Sc4Zn3CdSn4 (Imm2) | GGA-PBEsol (remark: doubtful: the cell and its end members may not have kept one structure) | energy of mixing from ScZnSn and ScCdSn in the P63/mmc structure: 8.231 meV/atom